- wurtzite gallium nitride (P63mc), H interstitial paired with a N monovacancy, charge 0, Cs symmetry, local vibrational mode: the highest of 3, an asymmetric Ga-H-Ga stretch: r2SCAN fraction of the mode's kinetic energy localized on the defect's H atom 0.98, angle of the mode eigenvector to the crystallographic c axis at the defect's hydrogen atom 89 deg
- 4H-silicon carbide, O interstitial paired with an O interstitial, 4H polytype, charge 0, Cs symmetry, local vibrational mode: the 3rd highest of 4, mostly of atoms other than the defect's O and O: r2SCAN (remark: may lie within the host's longitudinal optical band) squared amplitude of the normalized mass-weighted eigenvector on a C atom 1.39 Å from the defect O 0.76, normalised kinetic energy distribution (KED) weight of the Si atom contributing more to the mode out of 2 nearby 0.09, squared amplitude of the normalized mass-weighted eigenvector on a nearby Si atom (smaller value of 2 such atoms) 0.09
- alpha-quartz silica, F on the O site paired with C on the Si site, charge -1, C1 symmetry, local vibrational mode: the 2nd highest of 3, in a phonon gap: r2SCAN fraction of the mode's kinetic energy localized on the defect's C atom 0.36, modal KE fraction (O neighbour, 1.40 Å from defect C) 0.18, modal KE fraction (O neighbour, 1.46 Å from defect C) 0.16, normalised kinetic energy distribution (KED) weight of the Si atom contributing more to the mode out of 2 nearby 0.12, squared amplitude of the normalized mass-weighted eigenvector on a nearby Si atom (smaller value of 2 such atoms) 0.05, modal KE fraction (O neighbour, 1.42 Å from defect C) 0.05
- HfSiO4 (I41/amd), F on O's site, charge +1, Cs symmetry, local vibrational mode: the only one, mainly a stretch of Si-F, in a phonon gap: r2SCAN (remark: may lie within the host's longitudinal optical band) fraction of the mode's kinetic energy localized on the defect's F atom 0.40, squared amplitude of the normalized mass-weighted eigenvector on a Si atom 1.68 Å from the defect F 0.29, angle of the mode eigenvector to the crystallographic c axis at the defect's fluorine atom 61 deg
- c-silicon, Cl interstitial paired with C on a lattice site, charge +1, C1 symmetry, local vibrational mode: the 3rd highest of 3: r2SCAN fraction of the mode's kinetic energy localized on the defect's C atom 0.76, squared amplitude of the normalized mass-weighted eigenvector on a Si atom 2.03 Å from the defect C 0.07, squared amplitude of the normalized mass-weighted eigenvector on a Si atom 2.04 Å from the defect C 0.05, squared amplitude of the normalized mass-weighted eigenvector on a Si atom 1.93 Å from the defect C 0.04, squared amplitude of the normalized mass-weighted eigenvector on a Si atom 2.01 Å from the defect C 0.03, angle of the mode eigenvector to a ⟨110⟩ axis at the defect's carbon atom 6 deg
- o-hafnium oxide (Pca21), H interstitial, charge -1, C1 symmetry, local vibrational mode: the 2nd highest of 3: r2SCAN fraction of the mode's kinetic energy localized on the defect's H atom 0.96
- molybdenite (molybdenum disulfide) (P63/mmc), H interstitial paired with a H interstitial, 2H polytype, at the measured lattice, charge 0, Ci symmetry, local vibrational mode: the 3rd highest of 4, mainly a rattling of the whole H2 molecule: r2SCAN fraction of the mode's kinetic energy on one of the two H atoms of the defect 0.45, fraction of the mode's kinetic energy on the other of the two defect H atoms 0.45, angle between the c axis and the displacement of the other of the two H atoms in the defect 86 deg
- α-alumina, H interstitial paired with Ga on the Al site, charge +1, C1 symmetry, local vibrational mode: the highest of 3, mainly a stretch of O-H: r2SCAN fraction of the mode's kinetic energy localized on the defect's H atom 0.94, modal KE fraction (O neighbour, 0.99 Å from defect H) 0.06, angle of the mode eigenvector to the crystallographic c axis at the defect's hydrogen atom 40 deg
- cubic gallium arsenide, Si on the Ga site paired with Si on the As site, charge 0, C3v symmetry, local vibrational mode: the 4th highest of 4: r2SCAN (remark: may lie within the host's longitudinal optical band) mode kinetic energy fraction on As at 2.41 Å from the defect Si atom (2nd highest value among 3 such neighbors) 0.05, KE(As)/KE(mode) for As at 2.41 Å from defect Si (3rd highest ratio of 3 such atoms) 0.04, angle of the mode eigenvector to a ⟨111⟩ axis at one of the defect's two silicon atoms 0 deg
- zinc-blende Si0.5Ge0.5, C interstitial, an ordered alloy, charge +1, C2v symmetry, local vibrational mode: the 2nd highest of 4, mainly a stretch of Ge-C: r2SCAN fraction of the mode's kinetic energy localized on the defect's C atom 0.88, squared amplitude of the normalized mass-weighted eigenvector on a Ge atom 1.87 Å from the defect C 0.09, angle of the mode eigenvector to a ⟨100⟩ axis at the defect's carbon atom 0 deg
- rutile tin dioxide, H interstitial, charge +1, Cs symmetry, local vibrational mode: the 2nd highest of 3, a bend or wag of H across its bond to O: r2SCAN fraction of the mode's kinetic energy localized on the defect's H atom 0.96, modal KE fraction (O neighbour, 0.99 Å from defect H) 0.03, angle of the mode eigenvector to the crystallographic c axis at the defect's hydrogen atom 90 deg
- monoclinic gallium oxide, H interstitial paired with N on the O site, charge 0, at a 3-fold site of O, Cs symmetry, local vibrational mode: the 3rd highest of 3, a bend or wag of H across its bond to N: r2SCAN fraction of the mode's kinetic energy localized on the defect's H atom 0.94, fraction of the mode's kinetic energy localized on the defect's N atom 0.05
- bixbyite indium oxide, N on the O site, charge +2, C1 symmetry, local vibrational mode: the only one, mainly a stretch of O-N: r2SCAN fraction of the mode's kinetic energy localized on the defect's N atom 0.54, modal KE fraction (O neighbour, 1.41 Å from defect N) 0.46, angle of the mode eigenvector to a ⟨110⟩ axis at the defect's nitrogen atom 5 deg
- wurtzite beryllium oxide (P63mc), H interstitial, charge -1, C3v symmetry, local vibrational mode: the 2nd highest of 2: r2SCAN fraction of the mode's kinetic energy localized on the defect's H atom 0.95, angle of the mode eigenvector to the crystallographic c axis at the defect's hydrogen atom 0 deg
- ordered Hf0.5Zr0.5O2 (Pc), H interstitial paired with Y on the Hf site, polar orthorhombic phase, Hf and Zr in alternate (001) planes, charge -2, C1 symmetry, local vibrational mode: the 3rd highest of 3: r2SCAN fraction of the mode's kinetic energy localized on the defect's H atom 0.93, modal KE fraction (O neighbour, 2.24 Å from defect H) 0.03, modal KE fraction (O neighbour, 2.27 Å from defect H) 0.02
- baddeleyite (zirconia), H interstitial paired with C on the O site, charge +3, at a 3-fold site of O, C1 symmetry, local vibrational mode: the 2nd highest of 5, a bend or wag of H across its bond to C: r2SCAN fraction of the mode's kinetic energy localized on the defect's H atom 0.93, fraction of the mode's kinetic energy localized on the defect's C atom 0.04, modal KE fraction (O neighbour, 1.44 Å from defect C) 0.03
- carbon (Fd-3m), H interstitial paired with interstitial C, charge +1, Cs symmetry, local vibrational mode: the 6th highest of 6 found about its light atoms, an asymmetric C-C-C stretch: r2SCAN modal kinetic energy fraction (one C at 1.44 Å from the defect C) 0.39, fraction of the mode's kinetic energy localized on the defect's C atom 0.32, modal kinetic energy fraction (one C at 1.46 Å from the defect C) 0.09, fraction of the mode's kinetic energy localized on the defect's H atom 0.03, angle of the mode eigenvector to a ⟨110⟩ axis at the defect's carbon atom 7 deg
- IGZO (P2/m), antisite Zn on the Ga sublattice paired with Si on the Ga site, Ga and Zn ordered in rows, charge 0, C1 symmetry, local vibrational mode: the 2nd highest of 4: r2SCAN fraction of the mode's kinetic energy localized on the defect's Si atom 0.39, modal KE fraction (O neighbour, 1.64 Å from defect Si) 0.32, modal KE fraction (O neighbour, 1.67 Å from defect Si) 0.13, modal KE fraction (O neighbour, 1.63 Å from defect Si) 0.12
- β-Si3N4 (P63/m), C on Si's site next to Ge on Si's site, charge 0, Cs symmetry, local vibrational mode: the 4th highest of 4, in a phonon gap: r2SCAN (remark: may lie within the host's longitudinal optical band) fraction of the mode's kinetic energy localized on the defect's C atom 0.24, modal KE fraction (N neighbour, 1.50 Å from defect C) 0.13, modal KE fraction (N neighbour, 1.56 Å from defect C) 0.12, mode kinetic energy fraction on N at 1.54 Å from the defect C atom (higher value of 2 such neighbors) 0.10, mode KE fraction on one nearby Si 0.09, fraction of the mode's kinetic energy on an N atom 1.54 Å from the defect's C (smaller fraction of 2 such atoms) 0.07
- 2H-aluminum nitride, interstitial N paired with a H interstitial, charge -2, Cs symmetry, local vibrational mode: the 4th highest of 4: r2SCAN fraction of the mode's kinetic energy localized on the defect's N atom 0.41, squared amplitude of the normalized mass-weighted eigenvector on one N atom at a distance of 1.55 Å from the defect N 0.40, mode kinetic energy fraction on Al at 1.75 Å from the defect H atom (higher value of 2 such neighbors) 0.05, fraction of the mode's kinetic energy on an Al atom 1.75 Å from the defect's H (smaller fraction of 2 such atoms) 0.05, angle of the mode eigenvector to the crystallographic c axis at the defect's nitrogen atom 74 deg